Calculated properties

aluminum arsenide, +1.5% biaxial strain in the (001) plane by PET-OMat-S (machine-learned potential) → total energy per atom referenced to zero strain 3.351 meV per atom, mean in-plane stress σ∥ (positive = tensile) 1.526 GPa
Cs3TeO4H [P-43m] by mBJ → me* 1.54 m_e
KCaScF6 [P-6] by r²SCAN → compression modulus 91 GPa
CaTiPt2Ga [I-4m2] by PET-MAD-S 1.6 (machine-learned potential) → Hill-averaged shear modulus GH 36.08 GPa, Hill-averaged Young's modulus 97.92 GPa, elastic stiffness coefficient c11 136.2 GPa, elastic stiffness coefficient c12 93.13 GPa, elastic stiffness coefficient c13 99.76 GPa, elastic stiffness coefficient c33 185.9 GPa
NbNiPt2 [Pmmn] by HSE06 (remark: doubtful: it includes the strain energy of another functional's geometry) → formation enthalpy -0.70 eV/atom
Sn2Sc2Te5 [P-3m1] by r2SCAN+rVV10 → minimum optical phonon frequency ω_min at the Γ point (imaginary modes negative) 34.04 cm-1
beryllium oxide [P42/mnm] by PET-OMAD-S (machine-learned potential) (remark: without LO-TO splitting) → highest optical phonon frequency at Γ 962 cm-1; vs experiment: BeO (bromellite, P63mc): highest zone-centre phonon 1097 cm⁻¹ (Raman)
CuNb2S5O [P1] by PBEsol → average DOS within approximately ±0.4 eV of the Fermi level 0.280 states/eV per atom, Hill-averaged shear modulus GH 21.10 GPa, Hill-averaged Young's modulus 54.53 GPa, highest phonon frequency at q = 0 for the cell used in the calculation 650.7 cm-1, E_mix (ref. CuNb2O6 and CuNb2S6, both P-1) 31.83 meV per atom, νH 0.292